DFT results

| Formula | Case | Theory | Remark | Result |
|---|---|---|---|---|
| neutral He atom interacting with a neutral Cl atom in vacuum | lowest electronic state found, relative to the separate atoms | scalar-relativistic CCSD(T) | not checked against measurements | interaction potential at an internuclear distance of 2 Å 0.366 eV; interaction potential at an internuclear distance of 2.2 Å 0.161 eV; interaction potential at an internuclear distance of 2.4 Å 0.064 eV; interaction potential at an internuclear distance of 2.6 Å 0.021 eV |
| neutral He atom interacting with a neutral Zn atom in vacuum | lowest electronic state found, relative to the separate atoms | scalar-relativistic PBE0 | not checked against measurements | interaction potential at an internuclear distance of 2 Å 0.636 eV; interaction potential at an internuclear distance of 2.2 Å 0.376 eV; interaction potential at an internuclear distance of 2.4 Å 0.218 eV; interaction potential at an internuclear distance of 2.6 Å 0.123 eV; interaction potential at an internuclear distance of 2.8 Å 0.067 eV; interaction potential at an internuclear distance of 3 Å 0.035 eV |
| isolated neutral P–P atom pair | lowest electronic state found, relative to the separate atoms | scalar-relativistic CCSD(T) | not checked against measurements | interaction potential at an internuclear distance of 1.5 Å 0.659 eV; interaction potential at an internuclear distance of 1.6 Å -2.202 eV; interaction potential at an internuclear distance of 1.8 Å -4.522 eV |
| an isolated pair of neutral In and Au atoms | lowest electronic state found, relative to the separate atoms | scalar-relativistic r²SCAN | not checked against measurements | interaction potential at an internuclear distance of 1.5 Å 35.64 eV; interaction potential at an internuclear distance of 1.6 Å 21.81 eV; interaction potential at an internuclear distance of 1.8 Å 6.795 eV; interaction potential at an internuclear distance of 2 Å 0.404 eV; interaction potential at an internuclear distance of 2.2 Å -2.187 eV; interaction potential at an internuclear distance of 2.4 Å -3.093 eV |
| neutral Sc atom interacting with a neutral Ta atom in vacuum | lowest electronic state found, relative to the separate atoms | scalar-relativistic Hartree-Fock | not checked against measurements; lacks spin-orbit coupling, which matters here | interaction potential at an internuclear distance of 1 Å 142.5 eV; interaction potential at an internuclear distance of 1.1 Å 91.85 eV; interaction potential at an internuclear distance of 1.2 Å 60.28 eV; interaction potential at an internuclear distance of 1.3 Å 39.51 eV; interaction potential at an internuclear distance of 1.4 Å 25.87 eV; interaction potential at an internuclear distance of 1.5 Å 17.01 eV |
| neutral Co atom interacting with a neutral Xe atom in vacuum | lowest electronic state found, relative to the separate atoms | scalar-relativistic r²SCAN | not checked against measurements; r2SCAN's free Co atom has a configuration that isn't the lowest in CCSD(T) | interaction potential at an internuclear distance of 2.8 Å -0.056 eV |
| an isolated pair of neutral Ru and Xe atoms | lowest electronic state found, relative to the separate atoms | scalar-relativistic CCSD(T) | not checked against measurements; less sure, as one determinant describes the pair poorly | interaction potential at an internuclear distance of 0.7 Å 1099.7 eV |
| neutral V atom interacting with a neutral I atom in vacuum | lowest electronic state found, relative to the separate atoms | scalar-relativistic CCSD(T) | not checked against measurements | interaction potential at an internuclear distance of 0.4 Å 3720.1 eV; interaction potential at an internuclear distance of 0.45 Å 2705.8 eV; interaction potential at an internuclear distance of 0.5 Å 1992.1 eV; interaction potential at an internuclear distance of 0.6 Å 1091.0 eV; interaction potential at an internuclear distance of 0.7 Å 641.7 eV; interaction potential at an internuclear distance of 0.8 Å 405.2 eV |
| neutral P atom interacting with a neutral Zn atom in vacuum | lowest electronic state found, relative to the separate atoms | scalar-relativistic LDA | not checked against measurements | interaction potential at an internuclear distance of 0.5 Å 870.4 eV; interaction potential at an internuclear distance of 0.6 Å 499.8 eV; interaction potential at an internuclear distance of 0.7 Å 280.4 eV; interaction potential at an internuclear distance of 0.8 Å 161.5 eV; interaction potential at an internuclear distance of 0.9 Å 97.48 eV; interaction potential at an internuclear distance of 1 Å 61.45 eV |
| neutral Mg atom interacting with a neutral Ba atom in vacuum | lowest electronic state found, relative to the separate atoms | scalar-relativistic MP2 | not checked against measurements; less sure, as one determinant describes the pair poorly | interaction potential at an internuclear distance of 0.45 Å 1675.8 eV; interaction potential at an internuclear distance of 3.25 Å 0.755 eV; interaction potential at an internuclear distance of 3.5 Å 0.512 eV |
| an isolated pair of neutral Si and Tc atoms | lowest electronic state found, relative to the separate atoms | scalar-relativistic CCSD(T) | not checked against measurements | interaction potential at an internuclear distance of 0.2 Å 10938.4 eV; interaction potential at an internuclear distance of 0.25 Å 6699.2 eV; interaction potential at an internuclear distance of 0.3 Å 4384.1 eV; interaction potential at an internuclear distance of 0.35 Å 3041.3 eV; interaction potential at an internuclear distance of 0.4 Å 2188.4 eV; interaction potential at an internuclear distance of 0.45 Å 1571.4 eV |
| neutral C atom interacting with a neutral Pd atom in vacuum | lowest electronic state found, relative to the separate atoms | scalar-relativistic CCSD(T) | not checked against measurements | interaction potential at an internuclear distance of 1 Å 29.09 eV; interaction potential at an internuclear distance of 1.1 Å 14.87 eV; interaction potential at an internuclear distance of 1.2 Å 6.542 eV; interaction potential at an internuclear distance of 1.3 Å 1.626 eV; interaction potential at an internuclear distance of 1.4 Å -1.224 eV; interaction potential at an internuclear distance of 1.5 Å -2.781 eV |